Compound; System; Functional; Remark; Adsorbed-product state energy with respect to the isolated reactants [eV]
bare Ru(0001) slab; "reaction Hf(NMe2)4 → Hf(NMe2)3* + NMe2* (Hf(NMe2)4 = tetrakis(dimethylamido)hafnium) at a full inhibitor layer of trimethylamine (bound by NMe3 → C3H8N* + ½ H2; 3.2 per nm²), less one molecule per cell,, in-plane cell area 1.57 nm²"; r²SCAN+rVV10; "not checked against measurements; the inhibitors move aside, over an unknown barrier"; -0.85